Compound, Space group, Theory, Change in cohesive energy on going from DFT to diffusion QMC [eV per atom]
trigonal Mg4Sb2O9, P-3c1, "diffusion Monte Carlo on cohesion (with LDA's fixed nodes, against r2SCAN)", 0.02
wurtzite BeO, P63mc, "diffusion Monte Carlo on cohesion (with LDA's fixed nodes, against r2SCAN)", -0.18
monoclinic Sb2O5, C2/c, "diffusion Monte Carlo on cohesion (with LDA's fixed nodes, against r2SCAN+rVV10)", -0.07
CsK2P, Fm-3m, "diffusion Monte Carlo on cohesion (with LDA's fixed nodes, against r2SCAN+rVV10)", -0.10